With PBEsol, we obtain for a single Co adatom on bare monoclinic ZrO2(-111) (unreacted with the surface) (remark: the same calculation in r2SCAN+rVV10 missed its lab check; rests on an intact structure that is metastable against reacting with the surface) an energy required to remove the adatom from the surface to vacuum as a free atom of 2.12 eV.
With PBEsol, we obtain for Re/Cu(100) (single adatom) (unreacted with the surface) (remark: the same calculation in r2SCAN+rVV10 missed its lab check) an energy required to remove the adatom from the surface to vacuum as a free atom of 3.95 eV.
With RPBE, we obtain for a single Ag adatom on bare RuAl(110) (unreacted with the surface) (remark: the same calculation in r2SCAN+rVV10 missed its lab check) an energy required to remove the adatom from the surface to vacuum as a free atom of 2.00 eV.
With rev-vdW-DF2, we obtain for a single Bi atom adsorbed on the pristine β-Si3N4(0001) surface (unreacted with the surface) (remark: the same calculation in r2SCAN+rVV10 missed its lab check; the surface is metastable, as it has a lower form) an energy required to remove the adatom from the surface to vacuum as a free atom of 3.04 eV.
With r²SCAN+rVV10, we obtain for a single Sb adatom on bare Ge(100), with buckled dimers (p(2×2)) (unreacted with the surface) (remark: this method missed its lab check; may include a change of the surface itself; the intact adatom is only metastable) an energy required to remove the adatom from the surface to vacuum as a free atom of 2.64 eV.
With r²SCAN+rVV10, we obtain for a single iron adatom on the (110) surface of molybdenum with half a monolayer of oxygen ordered (2×1) in threefold hollow sites (including any reaction with the surface) (remark: this method missed its lab check; it reacts with the surface, and a lower structure may well be missing) an energy required to remove the adatom from the surface to vacuum as a free atom of 3.36 eV.
With r²SCAN+rVV10, we obtain for a single Mg adatom on the hydroxylated (0001) surface of α-Al2O3, 15.3 bridging OH groups per square nanometre (unreacted with the surface) (remark: this method missed its lab check) an energy required to remove the adatom from the surface to vacuum as a free atom of 0.52 eV.
With PBEsol, we obtain for a single silver adatom on a bare RuO2(110) surface (unreacted with the surface) (remark: the same calculation in r2SCAN+rVV10 missed its lab check; the slab's magnetism may be an artefact) an energy required to remove the adatom from the surface to vacuum as a free atom of 1.64 eV.